Calculated properties

crystal	case	method	remark	activation energy barrier (E_a) [eV]	E_b,rev referenced to the adsorbed products [eV]
otherwise bare GaP(110)	reaction PHC(CH3)3* → PH* + H* + CH2C(CH3)2(g) (β-hydride elimination; the group's β H atom goes to a surface P atom that is bonded to its site) at two bonded surface atoms (Ga-PHC(CH3)3 and P-H), surface supercell of 1.25 nm²	rev-vdW-DF2//r2SCAN+rVV10	not checked against measurements	2.71	1.53